At the DFT-PBEsol level, Ba2ZrSnO6 [P4/mmm] (remark: doubtful) shows a harmonic average of the effective mass of holes over crystal directions of 1.336 m_e.

According to MACE-MPA-0 (machine-learned potential), the Ta-Mo-Ir-Pt compound TaMoIrPt [Pmmm, orthorhombic] has a ΔE<sub>f</sub> of -0.5 eV/atom.

According to DFT-PBEsol, InGa<sub>3</sub>Al<sub>2</sub>P<sub>6</sub> (indium gallium aluminum phosphide) [Pmm2, orthorhombic] has a calculated band gap of 1.3 eV.

According to DFT-r2SCAN, Ac3 H3 Li1 Na2 Sb3 [R32, rhombohedral] (remark: doubtful) has a one-third of the trace of the high-frequency dielectric tensor of 9.820 and a directionally averaged long-wavelength refractive index of 3.134.

At the DFT-PBEsol level, NbHf<sub>3</sub>C<sub>4</sub> (niobium hafnium carbide) [Pmmm, orthorhombic] shows a compression modulus of 268 GPa.

At the DFT (LDA) level, C3 Ge4 Pb1 [P3m1, trigonal] (remark: doubtful: it includes the strain energy of another functional's geometry) shows a ΔE<sub>f</sub> of 0.8 eV/atom.

According to r2SCAN+D3(BJ), InTe [R3m] (-1.5% biaxial strain in the (0001) plane) (remark: without LO-TO splitting) has an ω<sub>max</sub>(Γ) of 211 cm^-1.

According to rVV10, O4 S3 Se1 Te4 [Cm, monoclinic] has a CBM effective mass of 0.26 m_e.

According to TM, half-Heusler NbIrGe [F-43m, cubic] (uniaxial strain ∥ [111]: -1.5%) has a calculated band gap of 0.7 eV.

At the DFT-PBEsol level, ZrTiNbN<sub>3</sub> (zirconium titanium niobium nitride) [Imm2, orthorhombic] shows a cell volume per atom of 11 Å^3/atom.

According to PET-OMat-S (machine-learned potential), CaMg<sub>3</sub>Bi<sub>2</sub>N<sub>6</sub> (calcium magnesium bismuth nitride) [P1, triclinic] has a compression modulus of 93 GPa.

At the DFT-PBEsol level, BaAg<sub>2</sub>Ge<sub>2</sub> (barium silver germanide) [I4/mmm, tetragonal] (remark: without LO-TO splitting) shows an ω<sub>max</sub>(Γ) of 195 cm^-1.